First-principles data

compound, space group, system, method, remark, result
zinc-blende SiGe, -, "vacant Ge site (VGe), an ordered alloy, charge -1, spin 1/2, about Cs symmetry, nucleus: Si with 4 Ge at 2.40 to 2.43 Å, 7.52 Å from the atom with the most spin", HSE06, "a lower, rearranged state exists; the state is in doubt; the ground state is unsure; the isotropic part lacks core polarization", isotropic ²⁹Si hyperfine coupling a -23.3 MHz; axial ²⁹Si hyperfine coupling b (A∥ = a + 2b) -4.37 MHz
B migration toward the interior of NiAl at its Al/Ni-terminated (110) facet, -, "1.4 B/nm², most stable site at depth ≤ 2.15 Å → most stable site at 2.15–4.3 Å depth", rev-vdW-DF2 + harmonic transition-state theory, not checked against measurements, log10 of the rate constant in s⁻¹ (200 °C) 2.1; log10 of the rate constant in s⁻¹ (300 °C) 4.0; log10 of the rate constant in s⁻¹ (400 °C) 5.4
clean m-HfO2(-111), -, "surface Hf atom (bonded to 6 O, and to O of the adsorbate; 0.8 Å below the adsorbate-free surface's top heavy atom; one of 2 alike) beside reacted hexafluoroacetylacetone (enol) (split into C5HF6O2 (on Hf) and H (on O)), coverage = 0.76/nm2", r2SCAN on r2SCAN+rVV10 geometries, other products may be lower, "Bader charge of Hf (ground state) 2.67 e; Bader charge of Hf (with the core hole, counting its charge) 2.82 e; range of the initial-state Hf 4f7/2 shifts over the like atoms (highest less lowest) 0.27 eV"
a free-standing (100) film of 4 cation layers cut from body-centred tetragonal (P42/mnm) ZnO, -, "indexed on a 5.5 × 5.5 × 3.3 Å cell, bare", r2SCAN+rVV10, not checked against measurements, mean bond length of O bound to 3 cations (at the surface) 1.88 Å; mean Bader charge of O bound to 3 cations (at the surface) -1.23 e; mean bond length of O bound to 4 cations (at the surface) 1.97 Å; mean Bader charge of O bound to 4 cations (at the surface) -1.26 e
SiH4 adsorbed on α-quartz SiO2(0001) with 9.7 F per nm², -, "coverage 0.70 per nm², intact", rev-vdW-DF2//r2SCAN+rVV10, not checked against measurements, adsorption energy (negative if bound) -0.14 eV
"Al cluster of 3 atoms on the Si(111) surface, each top Si site bearing a single CH3", -, "lowest-energy isomer identified, without surface reaction", PBEsol, the same calculation in r2SCAN+rVV10 missed its lab check, binding energy per atom against isolated adatoms (positive if bound) 1.28 eV; energy to detach one atom as an isolated adatom 2.26 eV; energy per atom relative to the bulk metal 2.27 eV; binding energy per atom against free atoms (positive if bound) 1.54 eV
Sn(NMe2)4 adsorbed on β-Si3N4(0001) with 6.0 NH2 and 6.0 NH per nm², -, "coverage 0.67 × 10¹⁴ cm⁻², molecular state", r2SCAN+rVV10, -, deformation energy of the surface 0.04 eV; deformation energy of the adsorbate 0.12 eV; interaction energy of the deformed adsorbate and surface -1.07 eV; nonlocal dispersion term of the adsorption energy -0.58 eV
indium gallium zinc oxide, "P2/m, #10", "vacant O site (VO), ordered cation arrangement, at the O site with 3 In and 1 Zn nearest neighbours, mean distance 2.12 Å, net magnetization 1 μB in charge state +1 and 0 μB in charge state 0, metastable structure in charge state 0", r²SCAN, "one charge is never the lowest (negative U); one vibration describes it poorly; such barriers missed their lab check, and real ones can be far lower", classical capture barrier from the configuration-coordinate curves (electron capture at charge +1) 0.10 eV; Marcus capture barrier (electron capture at charge +1) 0.09 eV; Marcus capture barrier (hole capture at charge 0) 0.08 eV
"calcium-doped Hf0.5Zr0.5O2 in the polar Pca2_1 phase, Ca on 6.25% of cation sites with compensating V_O on 3.12% of O sites", -, "(111) film, +2% biaxial strain, one Hf15Zr15Ca2O62 SQS", r2SCAN+rVV10, -, volume per cation site 34.51 Å³; mean polar displacement of the anions from their fluorite sites 0.239 Å; mean in-plane stress (positive if tensile) 5.8 GPa
gaseous Ru(tmm)(CO)2, -, tmm: trimethylenemethane, ωB97X-D3(BJ), -, dipole moment 1.52 D
N2H4(a) → NH2NH(a) + H(a) on the Ru(0001) surface with a preadsorbed oxygen density of 11.8 atoms/nm², -, simulation cell of 1.02 nm² in the surface plane, optB88-vdW//rev-vdW-DF2, the same calculation in rev-vdW-DF2 missed its lab check on clean surfaces' barriers; any barrier to entering the layer is left out, energy of the transition state relative to the gas-phase reactant 0.10 eV
β-gallium sesquioxide, "C2/m, #12", "Si-vacancy pair (SiGa–VGa), charge -1, spin 1/2, on the Ga site with 4 O at a mean 1.84 Å and the Ga site with 4 O at a mean 1.84 Å, about Cs symmetry, nucleus: O with 4 Ga at 1.87 to 2.12 Å, 2.56 Å from the atom with the most spin, mean of 2 alike", r2SCAN on HSE06 geometries, this charge is never the stable one, quadrupole coupling eQVzz/h of ¹⁷O -2.25 MHz; net spin on the atom (in its Voronoi cell) 0.045 electrons
a-In-Ga-O (cation ratio In:Ga = 1:5), -, "Ga atom (neighbours O at 1.88, 1.90, 1.90, 1.99 and 2.07 Å; nearest metal Ga at 2.91 Å; 3.92 Å from the defect) at an O vacancy (charge +1; the missing O was bonded to 3 Ga; nearest metals Ga at 1.5 Å, Ga at 1.9 Å, Ga at 2.1 Å, Ga at 3.2 Å and Ga at 3.5 Å)", HSE06 on r2SCAN geometries, a learned potential made the glass; this form is never the stable one in HSE06, net s spin on the atom (in its PAW sphere) 0.002 electrons; net p spin on the atom (in its PAW sphere) 0.002 electrons; net d spin on the atom (in its PAW sphere) 0.001 electrons
"magnesium-doped HfO2 in the polar Pca2_1 phase, Mg on 3.12% of cation sites with compensating V_O on 1.56% of O sites", -, "lattice-matched to the polar phase's (111) plane under +1% biaxial strain, own minimum-energy orientation, cation disorder from a single Hf31MgO63 SQS", LDA, not checked against measurements, energy relative to the polar Pca21 film 0.0 meV per formula unit
ReOCl⁺ formation from gas-phase ReOCl2 (e⁻ + ReOCl2 → ReOCl⁺ + Cl + 2e⁻), -, -, r2SCAN-D4//ωB97X-D3(BJ), not checked against measurements, thermochemical threshold energy at 0 K 13.27 eV
polar orthorhombic (Pca21) ZrO2 with Cr on 12.5% of the cation sites and compensating vacancies on 3.12% of the O sites, -, "stress-free, one quasi-random Zr28Cr4O62 cell, uniform polarization reversal with the polar and spacer layers swapping roles", r²SCAN, not checked against measurements, "switching barrier 66.4 meV per formula unit; energy of the reversed state relative to the start, with the dopants left in place 38.1 meV per formula unit; spontaneous polarization (half the charge switched along c) 40.7 μC/cm²"
an isolated pair of neutral Nb and Os atoms, -, "lowest electronic state found, relative to the separate atoms", scalar-relativistic MP2, not checked against measurements, interaction energy (0.9 Å apart) 372.7 eV; interaction energy (1 Å apart) 219.8 eV
net reaction Mo(C6H6)2(gas) + 12 HCOOH(gas) → Mo(solid) + 24 CO(gas) + 18 H2(gas), -, -, r2SCAN+rVV10//rev-vdW-DF2, "this method missed its lab check, putting depositions too far uphill", electronic reaction energy 30.63 eV; reaction free energy with each gas at 1 bar (200 °C) 6.37 eV; reaction free energy with each gas at 1 bar (300 °C) 2.30 eV; reaction free energy with each gas at 1 bar (400 °C) -1.79 eV
t-Hf0.5Zr0.5O2 (space group P42/nmc) with 3.12% Si on cation sites and 3.12% uncompensated V_O per O site, -, "fully relaxed Zr16Hf15SiO62 supercell, one special quasi-random structure", r2SCAN+rVV10, this method missed its lab check, mean static permittivity (at fixed strain) 45.7; lowest principal static permittivity (at fixed strain) 20.9; middle principal static permittivity (at fixed strain) 54.6; highest principal static permittivity (at fixed strain) 61.7
VSi2, P6222, "free-standing 0.74 nm thick (10-10) film, 11 atomic layers, both faces Si-terminated and cut 0.64 Å above the next Si layer", r²SCAN, -, relaxed interlayer spacing (layers 1 and 2 from the top) 0.532 Å; relaxed interlayer spacing (layers 2 and 3 from the top) 0.627 Å; relaxed interlayer spacing (layers 3 and 4 from the top) 0.640 Å
a-Ga-Zn-O (cation ratio Ga:Zn = 5:1), -, "O atom (bonded to 3 Ga and 1 Zn at 1.86 to 2.08 Å), sample 2, generated by quenching, no defect introduced", r2SCAN with semicore states, such values missed their lab check; a learned potential made the glass, quadrupole coupling C_Q of ¹⁷O -1.35 MHz
zinc-blende gallium monoarsenide, -, "vacancy-H pair (Va_Ga–H_i), charge -1, spin 1/2, about Cs symmetry, nucleus: As with 3 Ga at 2.43 to 2.46 Å, with the most spin, mean of 2 alike", HSE06, probably depends on the cell's size; the isotropic part lacks core polarization; in a test radical the isotropic part was over 25% off the all-electron value, isotropic ⁷⁵As hyperfine coupling a 323 MHz; axial ⁷⁵As hyperfine coupling b (A∥ = a + 2b) 87.7 MHz
platinum, "Fm-3m, #225", "free-standing [110] nanowire (d = 0.46 nm), competing magnetic solution, moments as large as 0.38 μB adding up to 0.98 μB over the 3-atom periodic cell", r2SCAN on rescaled PBEsol geometries, "functionals differ widely on its moments; its moments gain little, and may vanish with more k-points", relative energy per 3-atom cell (above its spin state with moments of up to 0.75 μB that sum to 2.06 μB) 0.030 eV
gas-phase reaction ZrMe(NMe2)3 → ZrMe(NMe2)2 + NMe2, -, -, a collision-limit estimate on CCSD(T)//PBE0-D3(BJ), not checked against measurements, log10 of an upper bound on the high-pressure rate constant in s⁻¹ (200 °C) -22.2; log10 of an upper bound on the high-pressure rate constant in s⁻¹ (300 °C) -14.8; log10 of an upper bound on the high-pressure rate constant in s⁻¹ (400 °C) -9.6